- c-C5H6/CoSi(100) (Co/Si-terminated): optB88-vdW//rev-vdW-DF2 (remark: the same calculation in rev-vdW-DF2 missed its lab check) binding energy to the surface (negative if bound) -1.49 eV, formation energy referenced to gas-phase CH₄ and H₂ 4.49 eV
- 1,3-dimethylimidazol-2-ylidene adsorbed on amorphous SiO2 with 4.1 OH per nm², coverage 0.69 per nm², intact: ωB97M-V//r²SCAN+rVV10 (remark: the same calculation in r2SCAN+rVV10 missed its lab check; one small patch, and a learned potential made the glass; the surface is metastable, as it has a lower form; at best metastable, as a reacted form is lower in r2SCAN+rVV10) ΔE_ads (negative means binding) -1.21 eV